DFT results

| crystal | case | method | distance from the sheet's mid-plane [Å] | Bader charge of Ni [e] | Hirshfeld moment of Ni [μB] | net spin moment [μB] | shortest Ni-Pt distance [Å] | shortest Ni-Se distance [Å] |
|---|---|---|---|---|---|---|---|---|
| one Ni atom on free-standing monolayer 1T-PtSe2 with two Se vacancies, one in each face and as close as they can be | at the transition state for passing through | r2SCAN+rVV10 | 1.38 | 0.34 | 0.43 | 0 | 2.41 | 2.44 |